Crystal; Symmetry; System; Theory; Remark; Result
the intermediate in the aqueous cleavage of the Si-O bond of Si(CH3)F2-OSiH3 (a cluster model of a low-k organosilicate) by OH⁻; -; "3 further explicit waters, etchant at 1 mol/L, associative path; at this point: adduct"; B3LYP-D4/C-PCM; -; Si-O distance (bond to the leaving group) 1.678 Å
beta-Ga2O3; #12; Li_Ga–Al_Ga complex, q = +1, S = 3/2, 4-fold and 6-fold coordinated Ga sites with mean O–Ga distances of 1.84 and 2.00 Å, approximate C1 symmetry; DFT-HSE06; the ground state is unsure; "net spin on all the Al atoms -0.01 electrons; net spin on all the Ga atoms -0.05 electrons; net spin on all the Li atoms -0.01 electrons; net spin on all the O atoms 3.06 electrons"
buckled-dimer Si0.5Ge0.5(100)p(2×2) surface without adsorbates; -; "C atom (bonded to 3 H and N; one of 8 alike) of intact adsorbed Hf(NMe2)4, adsorbed at an areal density of 0.82/nm²"; PBEsol ΔSCF on r2SCAN+rVV10 geometries; "its lab check passed, but had no case like this; one random arrangement of the alloy; a bond of the surface opens"; core-level C 1s binding energy (from the vacuum level of the adsorbate-free surface, calibrated to one measured line) 290.80 eV
hydroxylated monoclinic ZrO2(-111) surface (4.5 bridging OH/nm²); -; "surface Zr atom (bonded to 6 O, and to N of the adsorbate; 1.4 Å below the adsorbate-free surface's top heavy atom; one of 2 alike) beside intact adsorbed Ti(NMe2)4, adsorbed at an areal density of 0.75/nm²"; r2SCAN ΔSCF on r2SCAN+rVV10 geometries; "its lab check passed, but had no case like this; a bond of the surface opens; less sure for a transition metal in a compound"; "core-level Zr 3d5/2 binding-energy shift (relative to the substrate's own line) -0.28 eV; initial-state part of the Zr 3d5/2 shift (relative to the substrate's own line) -0.27 eV; final-state (screening) part of the Zr 3d5/2 shift (relative to the substrate's own line) -0.01 eV"
clean GaN(10-10); -; band of the antisymmetric C-H stretch of CH3 bonded to N (4 modes per cell) at the reacting site after the step SiMe3(NMe2) → SiMe3* + NMe2*, lateral cell size 1.0 nm²; rev-vdW-DF2; the product may have lower forms; mean length of the stretching bonds 1.110 Å
amorphous In-Zn oxide (In:Zn = 5:1); -; "In atom (bonded to 5 O; 3.19 Å from the defect) (the higher in coupling of 2 such) at interstitial H (charge +1; as a hydroxyl; nearest metals In at 2.5 Å, In at 2.6 Å, In at 2.7 Å, In at 2.8 Å and In at 3.2 Å)"; LAK on r2SCAN geometries; "such values missed their lab check, which had only other elements; a learned potential made the glass"; quadrupole coupling C_Q of ¹¹⁵In 294 MHz
a-InGaZnO4 model prepared by cooling at 270 K/ps; -; "O atom (of a hydroxyl; neighbours Zn at 2.04 Å (which has 5 O), Zn at 2.06 Å (4 O), In at 2.21 Å (5 O); H at 0.984 Å; 0.98 Å from the defect) at two interstitial H from a split H2 (charge 0; as one H on metal and a hydroxyl; the metals nearest to either H are Zn at 1.7 Å, In at 2.1 Å, Zn at 2.5 Å, Zn at 2.5 Å and In at 2.7 Å)"; r2SCAN ΔSCF; a learned potential made the glass; core-level O 1s binding-energy shift (relative to its element's mean in the defect-free film) 1.53 eV
alpha-Al2O3; -; V_Al–Zn_Al complex, charge -2, spin 1, about C1 symmetry, nucleus: O with 2 Al at 1.85 to 1.90 Å and 1 Zn at 2.12 Å, 3.25 Å from the atom with the most spin; DFT-HSE06; -; "principal ¹⁷O hyperfine value (smallest in size) 34.8 MHz; principal ¹⁷O hyperfine value (middle in size) 36.0 MHz; principal ¹⁷O hyperfine value (largest in size) -144 MHz; core-polarization part of the isotropic ¹⁷O hyperfine coupling 50.5 MHz"
amorphous In-Ga-Zn oxide (In:Ga:Zn = 10:1:1); -; "In atom (bonded to 5 O; to 7 O without the defect; 2.50 Å from the defect) at an O vacancy (charge +2; the missing O was bonded to 2 In and 2 Zn; nearest metals Zn at 2.2 Å, In at 2.3 Å, In at 2.5 Å, Zn at 2.5 Å and In at 3.4 Å)"; LAK on r2SCAN geometries; "such values missed their lab check, which had only other elements; a learned potential made the glass"; quadrupole coupling C_Q of ¹¹⁵In 312 MHz
c-Si; -; Zn_Si–Se_Si complex, charge +1, spin 1/2, about Cs symmetry, nucleus: Si with 1 Zn at 2.33 Å and 3 Si at 2.33 to 2.34 Å, 4.0 Å from the atom with the most spin; DD-PBE0 on HSE06 geometries; probably depends on the cell's size; net spin on the atom (in its Voronoi cell) 0.008 electrons
pristine (001) facet of monoclinic-phase HfO2; -; ordered monolayer of the phosphonic acid C6H2F5O3P (R-PO(OH)2 → RPO3H* + H*, R = pentafluorophenyl, H* on a surface anion), coverage 1.9 molecules nm⁻², 1 per surface cell; rev-vdW-DF2; "this kind of calculation missed its lab check; such tilts were far too large; protons moved, so the layer isn't quite the equation's product; includes a rearrangement of the surface; the reference surface relaxed to a lower form"; tilt of the tails from the surface normal 20 degrees
a-SiO2 with 4.1 surface OH sites per nm²; -; "band of the O-H stretch of hydrogen-bonded OH bonded to Si (the 3rd highest in wavenumber of 3 such; one mode per cell) at the reacting site after the step O-H* + SiMe3(NC4H8) → O-SiMe2(NC4H8)* + CH4, lateral cell size 1.5 nm²"; rev-vdW-DF2; "one small patch, and a learned potential made the glass; the product may have lower forms"; mean length of the stretching bonds 1.071 Å